Relaxed structures from a DFT study of interstitial O at the As core of the 30° Shockley partial in GaAs (F-43m)

They can include metastable forms and reference structures, such as a clean host or a free molecule. Learned potentials proposed many of the starting structures, and made any amorphous part.

The defect in the dipole's cell (As288Ga288O, charge -2), relaxed in r2SCAN:
577
Lattice="21.4436 -19.6645 0.9696 20.3312 19.6645 -0.8532 0 0 16.0337" pbc="T T T"
As 12.491 9.393 -0.376
Ga 28.728 10.231 -0.274
As 17.186 6.115 -0.2
As 24.153 6.123 -0.154
Ga 19.505 6.931 -0.16
Ga 26.458 6.94 -0.202
As 19.486 9.386 -0.167
As 26.43 9.389 -0.201
Ga 14.825 10.205 -0.243
Ga 21.803 10.204 -0.155
As 14.853 12.668 -0.21
Ga 24.217 3.671 -0.104
As 21.806 12.658 -0.114
Ga 17.185 13.481 -0.13
Ga 24.118 13.479 -0.135
As 24.137 15.93 -0.054
As 17.246 15.938 -0.041
Ga 19.576 16.773 -0.007
Ga 26.862 -2.857 0.228
Ga 12.984 -2.885 0.272
As 31.645 -3.585 0.39
Ga 10.737 -6.295 0.496
Ga 31.625 -6.068 0.487
As 10.763 -3.896 0.517
As 8.396 -7.005 0.614
Ga 6.105 -2.897 0.747
Ga 34.002 -2.808 0.861
As 6.099 -0.43 0.931
Ga 3.875 0.439 1.009
As 41.197 -0.427 1.119
Ga 38.918 0.41 1.171
As 4.211 2.884 1.213
As 34.165 -0.365 1.284
Ga 6.585 3.672 1.273
As 6.636 6.137 1.365
Ga 34.49 3.749 1.514
As 34.529 6.189 1.55
Ga 8.986 6.917 1.528
As 11.413 2.777 1.633
Ga 11.329 10.246 1.602
As 32.19 2.998 1.678
As 13.683 6.114 1.698
Ga 29.91 7.002 1.679
As 29.895 9.439 1.706
Ga 13.724 3.649 1.756
Ga 27.679 3.682 1.85
As 27.624 6.137 1.794
Ga 16.008 6.932 1.788
As 15.998 9.392 1.775
As 22.962 9.387 1.845
Ga 18.323 10.206 1.835
Ga 25.273 10.205 1.812
As 25.267 12.652 1.849
As 9.549 -0.637 1.852
Ga 11.778 0.339 1.937
As 18.426 2.849 1.886
As 25.383 2.857 1.905
Ga 20.736 3.665 1.905
As 20.677 6.119 1.852
Ga 22.989 6.935 1.85
As 18.34 12.664 1.876
Ga 20.66 13.484 1.901
As 23.225 -0.42 2.04
As 30.047 -0.406 1.951
Ga 18.557 0.398 2.032
Ga 25.522 0.404 2.003
As 20.706 15.939 1.988
Ga 23.023 16.774 1.977
As 16.263 -0.425 2.052
As 18.724 -16.79 2.215
Ga 21.037 -15.959 2.183
As 21.048 -3.688 2.183
Ga 16.404 -2.873 2.201
Ga 23.357 -2.871 2.183
As 21.106 -13.503 2.254
Ga 16.502 -12.669 2.318
Ga 23.428 -12.685 2.264
As 16.507 -10.221 2.341
As 23.452 -10.227 2.287
Ga 18.815 -9.406 2.292
Ga 25.777 -9.413 2.328
As 18.795 -6.956 2.272
As 25.77 -6.955 2.299
Ga 14.161 -6.156 2.346
Ga 21.105 -6.14 2.252
As 14.119 -3.712 2.284
As 28.054 -3.678 2.276
Ga 30.375 -2.82 2.315
Ga 28.096 -6.135 2.368
Ga 32.173 0.657 2.378
As 30.45 -10.265 2.466
Ga 11.884 -9.441 2.479
As 11.871 -7.008 2.514
As 32.794 -6.939 2.526
Ga 9.572 -3.021 2.457
Ga 7.241 -6.195 2.636
As 7.255 -3.759 2.696
Ga 35.135 -6.154 2.753
As 35.19 -3.695 2.844
Ga 7.475 0.391 2.812
Ga 37.547 -2.893 2.944
As 2.796 -0.426 3.008
Ga 0.526 0.418 3.054
As 37.786 -0.439 3.162
Ga 35.506 0.364 3.254
As 7.792 2.82 3.268
As 35.615 2.854 3.468
Ga 10.179 3.573 3.572
As 10.162 6.065 3.563
Ga 33.38 7.001 3.574
As 12.495 9.4 3.635
Ga 31.085 3.853 3.693
As 31.052 6.267 3.688
Ga 12.49 6.92 3.677
Ga 28.741 10.237 3.732
As 14.925 2.845 3.809
As 28.843 2.865 3.841
As 17.189 6.121 3.81
Ga 19.508 6.935 3.849
Ga 26.465 6.954 3.804
As 19.492 9.391 3.841
As 26.436 9.404 3.806
Ga 14.826 10.214 3.767
As 14.849 12.679 3.802
As 21.914 2.853 3.921
Ga 17.243 3.664 3.87
Ga 24.215 3.671 3.902
As 24.159 6.126 3.852
Ga 21.809 10.211 3.854
As 21.821 12.666 3.893
Ga 17.182 13.485 3.884
Ga 24.137 13.491 3.872
As 24.184 15.946 3.945
As 19.754 -0.419 4.038
As 26.634 -0.42 4.048
Ga 15.072 0.394 4.037
Ga 22.049 0.401 4.026
Ga 28.917 0.384 3.975
As 17.238 15.942 3.981
Ga 19.569 16.773 4.01
As 12.774 -0.441 4.071
As 22.178 -16.784 4.18
Ga 17.577 -15.966 4.238
Ga 24.513 -15.956 4.194
As 17.574 -3.69 4.208
As 24.536 -3.691 4.211
Ga 19.873 -2.87 4.173
Ga 26.851 -2.865 4.245
As 17.642 -13.508 4.304
As 24.585 -13.498 4.269
Ga 19.953 -12.686 4.268
Ga 26.922 -12.69 4.329
As 19.97 -10.23 4.292
As 26.953 -10.225 4.344
Ga 22.286 -9.413 4.288
As 15.327 -6.961 4.342
As 22.271 -6.958 4.265
Ga 17.63 -6.14 4.275
Ga 24.59 -6.144 4.288
Ga 12.943 -2.886 4.274
Ga 15.35 -9.406 4.356
Ga 29.289 -9.412 4.445
As 29.3 -6.936 4.398
As 31.66 -3.584 4.394
As 13.049 -10.229 4.461
Ga 10.69 -6.137 4.508
Ga 31.631 -6.069 4.492
As 10.652 -3.682 4.532
As 8.395 -6.985 4.624
Ga 6.174 -2.894 4.746
Ga 34.04 -2.847 4.854
As 6.371 -0.434 4.857
Ga 32.255 0.653 4.861
Ga 4.073 0.413 4.959
As 41.153 -0.427 5.157
Ga 38.867 0.411 5.219
As 4.248 2.873 5.208
As 34.374 -0.433 5.281
Ga 6.608 3.668 5.272
As 6.648 6.136 5.361
Ga 34.51 3.755 5.49
Ga 8.993 6.921 5.536
As 32.227 2.977 5.642
As 34.537 6.194 5.553
Ga 11.33 10.251 5.611
As 11.393 2.789 5.654
As 13.681 6.111 5.712
Ga 29.905 7.018 5.718
As 29.893 9.454 5.729
Ga 13.718 3.642 5.78
Ga 27.671 3.69 5.827
As 27.62 6.146 5.802
Ga 16.008 6.933 5.798
As 16.001 9.394 5.782
Ga 18.327 10.207 5.842
Ga 25.278 10.214 5.823
As 30.243 -0.35 5.945
As 18.434 2.854 5.896
As 25.376 2.859 5.912
Ga 20.743 3.669 5.914
As 20.683 6.123 5.861
Ga 22.994 6.94 5.856
As 22.968 9.393 5.854
As 18.349 12.664 5.881
As 25.276 12.663 5.864
Ga 20.671 13.489 5.906
As 16.292 -0.421 6.039
Ga 18.581 0.402 6.021
Ga 25.486 0.405 6.035
As 20.731 15.944 5.988
Ga 23.055 16.782 5.975
As 23.2 -0.422 6.054
Ga 11.538 0.344 6.057
As 18.715 -16.789 6.228
Ga 21.034 -15.96 6.196
As 21.044 -3.689 6.191
Ga 16.397 -2.872 6.199
Ga 23.352 -2.872 6.193
As 21.105 -13.503 6.265
Ga 16.507 -12.666 6.322
Ga 23.427 -12.681 6.274
As 16.508 -10.219 6.349
As 23.455 -10.223 6.295
Ga 18.816 -9.405 6.301
Ga 25.781 -9.407 6.336
As 18.793 -6.955 6.281
As 25.779 -6.947 6.306
Ga 14.159 -6.146 6.347
Ga 21.102 -6.14 6.261
As 14.106 -3.7 6.283
As 28.078 -3.659 6.28
Ga 30.403 -2.784 6.313
Ga 28.107 -6.121 6.374
As 30.453 -10.262 6.474
Ga 11.876 -9.412 6.468
As 11.858 -6.971 6.484
As 32.792 -6.935 6.537
Ga 9.541 -2.863 6.608
Ga 7.25 -6.175 6.654
As 7.263 -3.739 6.732
Ga 35.132 -6.15 6.773
As 35.176 -3.691 6.879
Ga 7.499 0.394 6.91
Ga 37.527 -2.881 6.963
As 2.893 -0.417 6.957
Ga 0.602 0.415 7.019
As 37.7 -0.421 7.212
As 9.649 -0.549 7.256
Ga 35.408 0.444 7.34
As 7.765 2.844 7.289
As 35.599 2.901 7.486
Ga 10.154 3.584 7.587
As 10.159 6.075 7.577
Ga 33.374 7.001 7.575
As 12.497 9.405 7.643
Ga 31.085 3.735 7.678
As 31.071 6.186 7.684
Ga 12.488 6.927 7.687
Ga 28.731 10.252 7.745
As 14.94 2.84 7.821
As 28.814 2.888 7.838
As 17.195 6.128 7.819
Ga 26.461 6.949 7.815
As 26.435 9.4 7.817
Ga 14.83 10.213 7.774
As 14.858 12.675 7.807
Ga 29 0.444 7.909
As 21.917 2.853 7.932
Ga 17.249 3.671 7.879
Ga 24.219 3.675 7.912
As 24.156 6.128 7.863
Ga 19.514 6.94 7.858
As 19.494 9.396 7.85
Ga 21.811 10.214 7.862
As 21.821 12.669 7.903
Ga 17.191 13.486 7.886
Ga 24.135 13.495 7.883
As 12.899 -0.447 8.034
As 19.749 -0.418 8.046
As 26.701 -0.408 8.024
Ga 15.161 0.388 8.047
Ga 22.039 0.4 8.04
As 17.255 15.942 7.975
As 24.176 15.948 7.964
Ga 19.588 16.775 8.007
As 22.196 -16.786 8.179
Ga 24.53 -15.964 8.19
As 17.566 -3.689 8.211
As 24.544 -3.684 8.215
Ga 19.867 -2.87 8.179
Ga 26.862 -2.857 8.244
Ga 17.579 -15.96 8.252
As 17.641 -13.503 8.314
As 24.593 -13.504 8.27
Ga 19.954 -12.684 8.277
Ga 26.928 -12.694 8.328
As 19.973 -10.228 8.3
As 26.954 -10.228 8.349
Ga 22.289 -9.41 8.296
As 15.319 -6.961 8.346
As 22.276 -6.954 8.271
Ga 17.623 -6.139 8.282
Ga 24.595 -6.139 8.293
Ga 12.956 -2.891 8.302
Ga 15.343 -9.408 8.361
As 29.297 -6.934 8.407
As 31.645 -3.585 8.406
As 13.033 -10.216 8.459
Ga 29.288 -9.41 8.451
Ga 10.726 -6.202 8.534
Ga 31.626 -6.068 8.503
As 10.697 -3.786 8.55
As 8.403 -6.981 8.638
Ga 6.155 -2.871 8.766
Ga 34.001 -2.808 8.878
As 6.275 -0.406 8.9
Ga 4.006 0.42 9.007
As 41.218 -0.426 9.128
Ga 38.933 0.41 9.184
As 4.233 2.879 9.226
As 34.161 -0.366 9.3
Ga 6.592 3.687 9.281
As 6.64 6.149 9.376
Ga 34.489 3.75 9.527
Ga 8.987 6.933 9.543
As 34.529 6.191 9.559
Ga 11.331 10.252 9.62
As 11.406 2.798 9.657
As 32.189 2.998 9.694
As 13.686 6.12 9.718
Ga 29.911 7.008 9.695
As 29.896 9.446 9.722
Ga 13.724 3.654 9.782
As 27.625 6.141 9.81
Ga 16.011 6.938 9.807
As 16.002 9.398 9.792
Ga 25.277 10.213 9.831
As 18.437 2.855 9.906
As 25.384 2.858 9.921
Ga 20.744 3.672 9.923
Ga 27.68 3.685 9.865
As 20.683 6.125 9.87
Ga 22.994 6.941 9.868
As 22.967 9.393 9.863
Ga 18.327 10.212 9.851
As 18.345 12.669 9.892
As 25.274 12.661 9.872
Ga 20.666 13.49 9.916
As 30.043 -0.406 9.967
Ga 11.747 0.362 10.013
Ga 18.605 0.404 10.043
Ga 25.522 0.405 10.017
As 20.719 15.945 10.003
Ga 23.04 16.78 9.989
As 16.33 -0.423 10.065
As 23.224 -0.419 10.051
As 18.73 -16.79 10.23
Ga 21.045 -15.961 10.197
As 21.048 -3.686 10.194
Ga 16.408 -2.874 10.215
Ga 23.357 -2.87 10.197
As 21.11 -13.505 10.27
Ga 16.502 -12.668 10.332
Ga 23.433 -12.687 10.277
As 23.454 -10.229 10.302
Ga 18.815 -9.406 10.306
Ga 25.779 -9.414 10.343
As 18.795 -6.955 10.284
As 25.771 -6.956 10.315
Ga 21.104 -6.139 10.266
As 14.118 -3.709 10.302
As 28.054 -3.678 10.292
Ga 30.374 -2.82 10.332
As 16.507 -10.221 10.352
Ga 14.164 -6.152 10.361
Ga 28.096 -6.135 10.385
Ga 32.169 0.657 10.394
As 30.451 -10.253 10.482
Ga 11.88 -9.42 10.492
As 11.867 -6.982 10.53
As 32.796 -6.934 10.544
Ga 9.583 -2.97 10.599
Ga 7.246 -6.179 10.662
As 7.268 -3.743 10.733
Ga 35.137 -6.151 10.77
As 35.192 -3.693 10.86
As 9.664 -0.542 10.945
Ga 7.439 0.434 10.921
Ga 37.549 -2.892 10.958
As 2.848 -0.419 10.998
Ga 0.563 0.416 11.052
As 37.787 -0.438 11.169
Ga 35.506 0.366 11.265
As 7.764 2.862 11.296
As 35.616 2.855 11.48
Ga 10.157 3.592 11.592
As 10.155 6.08 11.576
Ga 33.382 6.997 11.583
Ga 31.084 3.852 11.709
As 31.052 6.266 11.702
Ga 12.486 6.921 11.695
As 12.495 9.401 11.652
As 14.94 2.847 11.827
As 17.193 6.127 11.828
Ga 26.467 6.954 11.821
As 26.438 9.404 11.824
Ga 14.825 10.215 11.784
Ga 28.744 10.237 11.75
As 14.849 12.68 11.819
As 21.918 2.853 11.939
As 28.842 2.864 11.857
Ga 17.251 3.673 11.89
Ga 24.218 3.673 11.919
As 24.161 6.127 11.869
Ga 19.511 6.939 11.867
As 19.492 9.394 11.858
Ga 21.808 10.212 11.871
As 21.818 12.667 11.91
Ga 17.181 13.486 11.899
Ga 24.132 13.491 11.891
Ga 22.063 0.401 12.046
Ga 28.914 0.383 11.992
As 17.237 15.942 11.995
As 24.175 15.946 11.97
Ga 19.567 16.774 12.019
As 12.938 -0.431 12.071
As 19.773 -0.418 12.06
As 26.63 -0.42 12.065
Ga 15.184 0.405 12.053
As 22.186 -16.785 12.194
Ga 24.52 -15.959 12.204
As 17.584 -3.694 12.219
As 24.534 -3.691 12.226
Ga 19.88 -2.869 12.187
Ga 17.579 -15.965 12.251
As 17.642 -13.507 12.318
As 24.589 -13.501 12.283
Ga 19.954 -12.686 12.282
Ga 26.924 -12.688 12.343
As 19.97 -10.229 12.307
Ga 22.286 -9.412 12.302
As 22.27 -6.958 12.28
Ga 17.635 -6.142 12.29
Ga 24.589 -6.145 12.303
Ga 12.972 -2.869 12.309
Ga 26.85 -2.865 12.261
As 26.953 -10.224 12.361
Ga 15.354 -9.409 12.369
As 15.334 -6.966 12.353
As 29.3 -6.934 12.416
As 31.661 -3.583 12.411
As 13.052 -10.236 12.462
Ga 29.289 -9.41 12.464
Ga 31.631 -6.067 12.509
As 8.404 -6.985 12.645
Ga 10.709 -6.152 12.556
As 10.688 -3.709 12.628
O 9.877 -0.354 12.719
Ga 6.162 -2.89 12.771
Ga 34.041 -2.845 12.87
As 6.31 -0.427 12.927
Ga 32.254 0.652 12.877
Ga 4.03 0.414 13.01
As 41.157 -0.424 13.15
Ga 38.87 0.412 13.222
As 4.232 2.876 13.233
As 34.375 -0.431 13.295
Ga 6.586 3.684 13.296
As 6.64 6.146 13.387
Ga 34.511 3.754 13.505
As 34.537 6.193 13.565
Ga 8.989 6.921 13.554
Ga 11.328 10.25 13.629
As 11.348 2.764 13.652
As 32.227 2.977 13.657
As 13.666 6.082 13.725
Ga 29.905 7.01 13.734
As 29.896 9.443 13.744
Ga 11.326 0.283 13.805
Ga 13.693 3.601 13.793
Ga 27.67 3.686 13.844
As 27.619 6.141 13.819
Ga 15.994 6.917 13.814
As 15.993 9.382 13.798
Ga 25.272 10.201 13.839
As 18.439 2.851 13.913
As 25.376 2.857 13.93
Ga 20.745 3.668 13.932
As 20.682 6.121 13.877
Ga 22.992 6.935 13.873
As 22.962 9.386 13.87
Ga 18.319 10.199 13.859
As 25.261 12.648 13.881
As 18.34 12.657 13.898
Ga 20.66 13.482 13.922
As 30.242 -0.35 13.962
As 20.711 15.938 14.005
Ga 23.028 16.777 13.991
As 16.336 -0.427 14.069
As 23.199 -0.423 14.079
Ga 18.611 0.401 14.051
Ga 25.485 0.403 14.056
As 18.715 -16.789 14.242
Ga 21.033 -15.959 14.208
As 21.045 -3.689 14.209
Ga 16.419 -2.878 14.215
Ga 23.353 -2.873 14.21
As 21.104 -13.502 14.279
Ga 16.507 -12.667 14.338
Ga 23.427 -12.681 14.287
As 23.454 -10.223 14.311
Ga 18.816 -9.405 14.317
As 18.794 -6.955 14.299
As 25.778 -6.948 14.324
Ga 21.103 -6.14 14.278
As 14.136 -3.717 14.3
As 28.077 -3.659 14.297
Ga 30.402 -2.783 14.33
As 16.509 -10.22 14.365
Ga 25.781 -9.408 14.354
Ga 14.175 -6.159 14.364
Ga 28.107 -6.121 14.392
As 30.451 -10.262 14.493
Ga 11.89 -9.454 14.481
As 11.888 -7.026 14.496
As 32.791 -6.935 14.555
Ga 7.234 -6.203 14.668
Ga 9.52 -2.968 14.705
Ga 35.131 -6.151 14.789
As 7.227 -3.77 14.756
As 35.175 -3.691 14.895
Ga 37.526 -2.88 14.978
As 2.828 -0.42 14.979
Ga 0.554 0.418 15.035
Ga 7.309 0.387 15.028
As 37.703 -0.42 15.222
As 7.736 2.825 15.31
As 9.457 -0.609 15.399
Ga 35.41 0.444 15.353
As 35.598 2.903 15.502
Ga 10.138 3.555 15.601
As 10.15 6.053 15.593
Ga 33.378 6.988 15.595
Ga 31.086 3.732 15.695
As 31.072 6.182 15.701
Ga 12.48 6.911 15.699
As 14.927 2.816 15.831
As 12.844 -0.471 15.935
Ga 29.001 0.442 15.927
As 21.915 2.85 15.95
As 28.814 2.886 15.856
Ga 17.235 3.657 15.89
As 26.702 -0.409 16.043
Ga 15.109 0.354 16.032
As 19.746 -0.42 16.085
Ga 22.037 0.398 16.069
As 22.183 -16.785 16.198
Ga 24.515 -15.955 16.209
As 17.573 -3.69 16.235
As 24.543 -3.684 16.234
Ga 19.872 -2.872 16.201
Ga 17.578 -15.959 16.268
As 17.64 -13.502 16.331
As 24.586 -13.498 16.289
Ga 19.953 -12.683 16.293
As 19.972 -10.227 16.317
Ga 22.288 -9.41 16.313
As 22.275 -6.955 16.289
Ga 17.627 -6.141 16.303
Ga 24.594 -6.139 16.311
Ga 26.923 -12.693 16.353
As 26.952 -10.227 16.371
Ga 15.346 -9.414 16.381
As 15.325 -6.967 16.369
As 29.296 -6.936 16.425
As 13.04 -10.234 16.481
Ga 29.287 -9.412 16.471
